p(2×1)-O/W(110) (0.5 ML, threefold hollow), surface W atom (bonded to 2 O and 10 W, and to Cl of the adsorbate; 1.1 Å below the adsorbate-free surface's top heavy atom) beside reacted HfCl4 (split into Cl3Hf (on O and W) and Cl (on W)), 0.88 nm⁻² coverage by r2SCAN+rVV10 (remark: other products may be lower) → minimum W–O bond length 2.04 Å, length of the longest tungsten–oxygen bond 2.18 Å, W-W bond length (min) 2.70 Å, longest W–W bond 3.19 Å, tungsten–chlorine bond distance to the adsorbate 2.57 Å